AlB4N3Sb2 (Cm, #8) / r2SCAN+D3(BJ) / average Sb-site bond length (first coordination sphere) 2.115 Å
ScBSb2 (Cm, #8) / PBE / average Sb-site bond length (first coordination sphere) 2.618 Å
AlB3N2Sb2 (Cm) / r2SCAN / average Sb-site bond length (first coordination sphere) 2.548 Å
In3BSb4 (Pm, #6) / PBE / average Sb-site bond length (first coordination sphere) 2.680 Å